First-principles data

## single Zr atom on freestanding pristine monolayer MoTe2 in the 1H phase
r2SCAN+rVV10 results
remark: not checked against measurements; the top is a crossing of two electronic states; assumes that the spin changes freely
Eb for penetration through the sheet, from the most stable site: 3.66 eV